1. perovskite yttrium scandate, (001) slab: r2SCAN meta-GGA surface energy γ 1.50 J/m2
2. CrB-type ZrAl (Cmcm), (112) slab: r2SCAN meta-GGA work function Φ 3.91 eV
3. Mg2ZnO3 (P-3m1), oxygen self-interstitial: the study of a defect (r²SCAN, against HSE06's band edges) formation energy of the defect with the Fermi level at mid-gap, under growth conditions that favour it 3.44 eV, energy to form the interstitial from its elemental reservoir at a mid-gap Fermi level 2.34 eV
4. La2GaTe (R-3m): r²SCAN+rVV10 mass density 6.07 g/cm^3, signed distance to the hull of all other phases (positive above) 113 meV/atom, cohesive energy 4.67 eV/atom, DOS(EF) 0.60 per eV per atom
5. SrSnO2 (P21/m): r2SCAN meta-GGA high-frequency dielectric constant ε∞ (r2SCAN) 4.79
6. Zr2PtAl3 (R-3m), (01-15) slab: r2SCAN meta-GGA work function Φ 4.00 eV
7. Ag(C4H6N2S)(NO3) (P21): r²SCAN+rVV10 mass density 2.45 g/cm^3, signed distance to the hull of all other phases (positive above) 408 meV/atom, cohesive energy 4.29 eV/atom
8. Mg3Zn12SnS16 (I-43m): r2SCAN meta-GGA high-frequency dielectric constant ε∞ (r2SCAN) 5.35
9. orthorhombic sodium tantalate (Pnma): HSE06 hybrid DFT computed Eg 4.23 eV [experimental value: band gap 4.0 eV (orthorhombic perovskite)]
10. La2YAs2 (P4/mbm): r2SCAN meta-GGA (remark: the magnetic order is undecided) magnetic moment per atom 0.12 μB/atom
11. cubic perovskite cesium magnesium fluoride: r2SCAN meta-GGA E_f -3.46 eV/atom
12. TiCu2P (I41/amd): r2SCAN meta-GGA volume per atom 12.7 Å3/atom
13. thallium magnesium chloride (TlMgCl3) (Pnma): r²SCAN+rVV10 magnetic moment per atom 0.00 μB/atom
14. CuInSeS (I212121): r²SCAN+rVV10 E_f -0.58 eV/atom
15. CoIr4 (I4/m), (121) slab: r2SCAN meta-GGA energy of hydrogen adsorption with the regularized-restored SCAN (r²SCAN) functional -0.59 eV
16. RbP3O8 (Pc), (021) slab: r2SCAN meta-GGA (remark: perhaps lowered by a distortion) surface energy γ 0.57 J/m2